Calculated properties

[hybrid DFT (HSE06)] Al2PtRu2IrMn2 in P-4m2, no. 115: near-Fermi-level density of states (DOS, window half-width ≈ 0.2 eV) = 0.515 states/eV per atom, spin polarization near the Fermi level = 67.19 %, largest atomic spin magnetic moment = 4.039 Bohr magnetons
[MACE-MPA-0 (machine-learned potential)] Ti2Al2C3 in C2/m: E_form = -0.41 eV/atom
[DFT (r2SCAN)] InMg6Ba2 in P-3m1, no. 164: E_form = -0.12 eV/atom
[DFT (r2SCAN)] Au4S3 in I41/amd, no. 141: V/N = 23.7 Å^3/atom
[DFT (r2SCAN)] Ni3CoSi4 in R3, no. 146: near-Fermi-level density of states (DOS, window half-width ≈ 0.2 eV) = 0.237 states/eV per atom
[DFT (PBEsol)] AlNb2N in P63/mmc, no. 194: wavenumber of the lowest-lying optical phonon at the Brillouin zone centre (negative if imaginary) = 85.67 cm⁻¹
[rVV10] C9H11NO3 in P1, no. 1: E_form = -0.35 eV/atom
[DFT-LDA] bcc Co: calculated band-gap energy = 0.00 eV; vs measured: Co (P63/mmc): band gap = 0 eV (a metal, no gap)